1. chalcopyrite CdSnP2 (I-42d): r2SCAN E_form -0.18 eV atom⁻¹ [experiment: formation enthalpy -89.8 kJ/mol]
2. InSbTe3 (R3m): r2SCAN optical dielectric constant 23.85
3. Sc₄Rh₇Ge₆ (Im3̄m, no. 229): r2SCAN crystal density 8.28 g/cm^3, formation energy ΔEcp relative to the most competing phases -63 meV/atom, crystal binding energy relative to isolated atoms 5.53 eV atom⁻¹, total DOS at the Fermi energy 0.44 per eV per atom [experiment: density 8.269 g/cm³ (U4Re7Si6 type, 293 K)]
4. X2-Y₂SiO₅ (C2/c, no. 15): r2SCAN shear modulus G 63 GPa, Young's modulus 155 GPa [experiment: shear modulus 47 GPa (X2, ceramic), Young's modulus 123 GPa (X2, ceramic)]
5. As₈S₃ (R3̄m, no. 166): r2SCAN+rVV10 E_form -0.03 eV atom⁻¹
6. La₅Ge₃ (P6₃/mcm, no. 193): r2SCAN middle principal plasma frequency normalised by the highest 0.85, total solar absorptance of a smooth, flat surface 51 %, visible light transmission (VLT) at 10 nm film thickness 27 %, plasmonic FOM (−Re ε/Im ε) at 250 nm 0.09, optical reflectance for 250 nm light 42 %, reflectance difference between polarizations at 250 nm 1 points
7. BaGeTeO₆ (P6̄c2, no. 188): HSE06 calculated Eg (direct) 5.36 eV
8. Hf2Pd3Zn (P-3m1): r2SCAN crystal density 12.14 g/cm^3, formation energy ΔEcp relative to the most competing phases 80 meV/atom, crystal binding energy relative to isolated atoms 5.07 eV atom⁻¹, total DOS at the Fermi energy 0.57 per eV per atom
9. TlBSe3 (Cc): strained cells' levels (r2SCAN, without spin-orbit coupling) hole deformation potential 0.8 eV
10. Ti₂Ni (Fd3̄m, no. 227): r2SCAN crystal density 5.78 g/cm^3, formation energy ΔEcp relative to the most competing phases -10 meV/atom, crystal binding energy relative to isolated atoms 4.95 eV atom⁻¹, total DOS at the Fermi energy 1.07 per eV per atom
11. ZnCrF₅ (P1̄, no. 2), temperature: 300: HSE06 four-phonon scattering fraction for heat-carrying phonons at 300 K (BTE, HSE06) 24.2 %, phonon mean free path at which the normalized cumulative κL reaches 0.5 (BTE with HSE06, T = 300 K) 1.4 nm
12. CsPd₂O₃ (R3̄m, no. 166): HSE06 magnetization M 0.00 μB/atom